DFT results

formula & space group & system & method & result \\
\hline
SrMg2N2 & P-3m1 & +2% biaxial strain in the (0001) plane & PET-OMAD-S+D3(BJ) (machine-learned potential) & strain energy per atom 7.587 meV per atom; mean biaxial stress (tension positive) 4.195 GPa \\
rhombohedral ordered Mg$_{0.25}$Cd$_{0.5}$Zn$_{0.25}$S & R3m & - & GGA-PBEsol & C$_{13}$ 43.65 GPa; C$_{33}$ 107.5 GPa; C$_{44}$ 16.92 GPa; VRH Poisson's ratio 0.356; longitudinal sound speed in the polycrystalline material 4.711 km s⁻¹; aggregate shear-wave velocity V$_{S}$ 2.226 km s⁻¹ \\